DFT results

With hybrid DFT (HSE06), we obtain for PbCd3Se2S2 in P1 (Cm order with 54% unlike pairs) (remark: doubtful: it includes the strain energy of another functional's geometry) an energy difference ΔE with respect to the Cm arrangement having 64% dissimilar-atom pairs of 20.37 meV per atom.